DFT results

r2SCAN+rVV10 with HSE06 band edges predicts that an In2Se3-oct/MoSe<sub>2</sub> van der Waals heterostructure has a band offset CBM(In<sub>2</sub>Se<sub>3</sub>-oct) − CBM(MoSe<sub>2</sub>) of -1.41 eV.
r2SCAN+rVV10 predicts that the CaSb<sub>2</sub>O<sub>6</sub>(11-20) [P-31m]/ScAlN<sub>2</sub>(100) [Pmc2<sub>1</sub>] [wurtzite (11-20)] interface has an interfacial work of separation of 2.55 J m-2, a shortest nearest-neighbour distance across the interface of 1.76 Å and an interfacial dipole of 0.282 eV.
DFT-r2SCAN gives the Ni<sub>3</sub>Au/amorphous ZrO<sub>2</sub> interface (remark: a learned potential made the glass; this method failed a lab check: effective work function on HfO₂) a metal gate effective work function of 4.46 eV.
r2SCAN+rVV10 predicts that Rh(111) in contact with AlF<sub>3</sub>(11−20) has an interfacial separation of 2.47 Å.